Simulation summary

HSE06 on r2SCAN geometries predicts that a Ga atom (bonded to 4 O at 1.82 to 1.98 Å) in amorphous In-Ga oxide (In:Ga = 1:2) (defect-free, quenched sample 7) (remark: such values missed their lab check; a learned potential made the glass) has a quadrupole coupling C_Q of ⁷¹Ga of -15.4 MHz.

r2SCAN meta-GGA predicts that a Ga atom (bonded to 4 O at 1.84 to 1.87 Å) (the higher in coupling of 2 such) in amorphous Ga₂O₃ (a-Ga₂O₃) (quenched structure 5, no defects) (remark: such values missed their lab check; a learned potential made the glass) has a quadrupole coupling C_Q of ⁷¹Ga of 15.1 MHz and a field-gradient asymmetry η of 0.41.